DFT results

Within HSE06 hybrid DFT, Al on Si's site next to interstitial F in alpha-quartz SiO2 (P3221) (charge +1, spin 1/2, about C1 symmetry, nucleus: O with 1 Si at 1.62 Å and 1 Al at 1.69 Å, 2.63 Å from the atom with the most spin) (remark: a lower, rearranged state exists; HSE06, which gave the structure, may spread the hole too far) is found to have an isotropic ¹⁷O HFCC of -17.7 MHz, a ¹⁷O anisotropic HFCC A$_{aniso}$ (A∥ = A$_{iso}$ + 2A_aniso) of -46.8 MHz, a ¹⁷O NQCC of 5.61 MHz, a η$_{Q}$ of 0.38, a net spin within the atom's Voronoi cell of 0.286 electrons and a N$_{s}$↑ − N$_{s}$↓ in the atom's PAW sphere of 0.004 electrons.
Within r2SCAN on HSE06 geometries, W in an interstitial position (W$_\text{i}$) in monoclinic HfO$_{2}$ (charge +1, spin 1/2, about C1 symmetry, nucleus: O with 1 W at 2.10 Å and 3 Hf at 2.10 to 2.19 Å, 2.1 Å from the atom with the most spin, mean of 2 alike) (remark: in a test radical the isotropic part was over 25% off the all-electron value) is found to have an isotropic ¹⁷O HFCC of -2.49 MHz and a ¹⁷O anisotropic HFCC A$_{aniso}$ (A∥ = A$_{iso}$ + 2A_aniso) of -3.31 MHz.
Within DD-PBE0 on HSE06 geometries, interstitial O (O$_\text{i}$) in rutile SnO$_{2}$ (P4$_{2}$/mnm) (charge +1, spin 1/2, about C1 symmetry, nucleus: O with 3 Sn at 2.05 to 2.10 Å, 2.67 Å from the atom with the most spin) is found to have an isotropic ¹⁷O HFCC of -3.61 MHz, a ¹⁷O anisotropic HFCC A$_{aniso}$ (A∥ = A$_{iso}$ + 2A_aniso) of -2.14 MHz, a ¹⁷O NQCC of 6.72 MHz and a net spin within the atom's Voronoi cell of 0.011 electrons.
C in an interstitial position (C$_\text{i}$) in α-Al$_{2}$O$_{3}$ (R$\bar{3}$c) (charge +1, spin 1/2, about C1 symmetry, nucleus: O with 4 Al at 1.86 to 1.91 Å, 2.36 Å from the atom with the most spin) was studied in DD-PBE0 on HSE06 geometries (remark: this charge is never the stable one), where its isotropic ¹⁷O HFCC equals -13.7 MHz, its ¹⁷O anisotropic HFCC A$_{aniso}$ (A∥ = A$_{iso}$ + 2A_aniso) equals -3.58 MHz and its net spin within the atom's Voronoi cell equals 0.020 electrons.
Interstitial O in cubic Y2O3 (Ia-3) (charge +1, spin 1/2, about C1 symmetry, nucleus: O with 4 Y at 2.26 to 2.37 Å, 3.75 Å from the atom with the most spin) was studied in HSE06 hybrid DFT, where its isotropic ¹⁷O HFCC equals -2.14 MHz, its ¹⁷O anisotropic HFCC A$_{aniso}$ (A∥ = A$_{iso}$ + 2A_aniso) equals -2.52 MHz, its ¹⁷O NQCC equals -0.65 MHz, its η$_{Q}$ equals 0.73, its net spin within the atom's Voronoi cell equals 0.013 electrons and its p-orbital spin population in the atom's PAW sphere equals 0.012 electrons.
Within PBEsol on HSE06 geometries, a defect pair of Ga-site Sn and F in an interstitial position (Sn$_\text{Ga}$–F$_\text{i}$) in InGaZnO$_{4}$ (P2/m) (Ga and Zn ordered in rows, charge +1, spin 1/2, about Cs symmetry, nucleus: O with 1 Ga at 1.90 Å and 2 Zn at 1.99 Å, 2.22 Å from the atom with the most spin) is found to have an isotropic ¹⁷O HFCC of -41.6 MHz, a ¹⁷O anisotropic HFCC A$_{aniso}$ (A∥ = A$_{iso}$ + 2A_aniso) of -65.2 MHz, a ¹⁷O NQCC of -4.92 MHz and a net spin within the atom's Voronoi cell of 0.408 electrons.
Within PBEsol on HSE06 geometries, Ti-site Cu (CuTi) in anatase TiO$_{2}$ (I4$_{1}$/amd) (charge -2, spin 1/2, about C2v symmetry, nucleus: O with 2 Ti at 1.86 to 1.93 Å and 1 Cu at 1.96 Å, 1.96 Å from the atom with the most spin, mean of 2 alike) is found to have an isotropic ¹⁷O HFCC of -44.1 MHz, a ¹⁷O anisotropic HFCC A$_{aniso}$ (A∥ = A$_{iso}$ + 2A_aniso) of -11.6 MHz, a ¹⁷O NQCC of -2.61 MHz and a net spin within the atom's Voronoi cell of 0.073 electrons.
A defect pair of Zr-site Al and an O-site vacancy (AlZr–VO) in ordered Hf$_{0.5}$Zr$_{0.5}$O$_{2}$ (Pc) (polar orthorhombic phase, Hf and Zr in alternate (001) planes, charge +2, spin 1/2, on the O site with 2 Hf and 2 Zr at a mean 2.19 Å, about C1 symmetry, nucleus: O with 1 Al at 1.95 Å, 1 Hf at 2.34 Å and 1 Zr at 2.51 Å, with the most spin) was studied in HSE06 hybrid DFT, where its isotropic ¹⁷O HFCC equals -49.0 MHz, its ¹⁷O anisotropic HFCC A$_{aniso}$ (A∥ = A$_{iso}$ + 2A_aniso) equals -120 MHz, its ¹⁷O NQCC equals -12.9 MHz, its η$_{Q}$ equals 0.32, its net spin within the atom's Voronoi cell equals 0.789 electrons and its N$_{s}$↑ − N$_{s}$↓ in the atom's PAW sphere equals 0.012 electrons.
A defect pair of O-site N and a Ga-site vacancy (NO–VGa) in β-Ga$_{2}$O$_{3}$ (charge -1, spin 1/2, on the Ga site with 4 O at a mean 1.84 Å and the O site with 3 Ga at a mean 1.87 Å, about C1 symmetry, nucleus: O with 3 Ga at 1.89 to 1.94 Å, 2.62 Å from the atom with the most spin) was studied in PBEsol on HSE06 geometries (remark: this charge is never the stable one), where its isotropic ¹⁷O HFCC equals -11.5 MHz, its ¹⁷O anisotropic HFCC A$_{aniso}$ (A∥ = A$_{iso}$ + 2A_aniso) equals -5.09 MHz, its ¹⁷O NQCC equals 2.93 MHz and its net spin within the atom's Voronoi cell equals 0.031 electrons.
Within HSE06 hybrid DFT, Zr-site La (LaZr) in monoclinic ZrO$_{2}$ (P2$_{1}$/c) (charge +1, spin 1, about C1 symmetry, nucleus: O with 3 Zr at 2.09 to 2.28 Å and 1 O at 2.29 Å, 2.29 Å from the atom with the most spin) (remark: a lower, rearranged state exists) is found to have an isotropic ¹⁷O HFCC of -28.2 MHz, a ¹⁷O anisotropic HFCC A$_{aniso}$ (A∥ = A$_{iso}$ + 2A_aniso) of -35.2 MHz, a ¹⁷O NQCC of -7.38 MHz, a η$_{Q}$ of 0.21, a net spin within the atom's Voronoi cell of 0.443 electrons and a N$_{s}$↑ − N$_{s}$↓ in the atom's PAW sphere of 0.010 electrons.
A defect pair of F in an interstitial position and F in an interstitial position (F$_\text{i}$–F$_\text{i}$) in c-In$_{2}$O$_{3}$ (charge -1, spin 1/2, about C1 symmetry, nucleus: O with 4 In at 2.13 to 2.20 Å, 2.67 Å from the atom with the most spin) was studied in HSE06 hybrid DFT, where its isotropic ¹⁷O HFCC equals -7.62 MHz, its ¹⁷O anisotropic HFCC A$_{aniso}$ (A∥ = A$_{iso}$ + 2A_aniso) equals -8.62 MHz, its ¹⁷O NQCC equals 1.30 MHz, its η$_{Q}$ equals 0.80, its net spin within the atom's Voronoi cell equals 0.046 electrons and its N$_{s}$↑ − N$_{s}$↓ in the atom's PAW sphere equals 0.001 electrons.
Co on Zn's site in wurtzite ZnO (P63mc) (charge +1, spin 2, about Cs symmetry, nucleus: O with 4 Zn at 1.95 to 1.98 Å, 4.96 Å from the atom with the most spin, mean of 6 alike) was studied in DD-PBE0 on HSE06 geometries, where its isotropic ¹⁷O HFCC equals -0.32 MHz, its ¹⁷O anisotropic HFCC A$_{aniso}$ (A∥ = A$_{iso}$ + 2A_aniso) equals -0.22 MHz, its ¹⁷O NQCC equals -0.34 MHz and its net spin within the atom's Voronoi cell equals 0.003 electrons.
O-site N (NO) in MgO (charge 0, spin 1/2, about D3d symmetry, nucleus: O with 6 Mg at 2.10 to 2.12 Å, 2.96 Å from the atom with the most spin, mean of 6 alike) was studied in HSE06 hybrid DFT, where its isotropic ¹⁷O HFCC equals -6.31 MHz, its ¹⁷O anisotropic HFCC A$_{aniso}$ (A∥ = A$_{iso}$ + 2A_aniso) equals -4.47 MHz, its ¹⁷O NQCC equals -0.32 MHz, its η$_{Q}$ equals 0.52, its net spin within the atom's Voronoi cell equals 0.024 electrons and its N$_{s}$↑ − N$_{s}$↓ in the atom's PAW sphere equals 0.001 electrons.